Simulation summary

Q: What does GGA-PBEsol give for ZrFeRhIn (F-43m)?
A: The energy of formation is -0.4 eV per atom.

Task: estimate the GGA-PBEsol result for rhombohedral TiSi4C5 (R3m, #160) (uniaxially strained by +1% along [1-100]).
Answer: mean electron mass 0.51 electron masses